DFT results

Compound  Space group  experimental value  Method  Bulk elastic modulus [GPa]
Cd2HgSeTe2  P3m1  -  PET-OMat-S (machine-learned potential)  37
PdPtSn8  No. 21  -  PBEsol  71
MgO  F-43m  MgO (Fm-3m): bulk modulus = 163 GPa (300 K, adiabatic)  r2SCAN  126
ordered Sc0.8Al0.2N  No. 71  -  PBEsol  218
HfZrAu3In3  Fmm2  -  PET-MAD-S 1.6 (machine-learned potential)  104
NaGdSSe  No. 160  -  SevenNet-0 (machine-learned potential)  38
InAlO3  No. 161  -  SevenNet-l3i5+D3(BJ) (machine-learned potential)  174
Ga2Sc5InN8  No. 1  -  PET-MAD-S 1.6+D3(BJ) (machine-learned potential)  142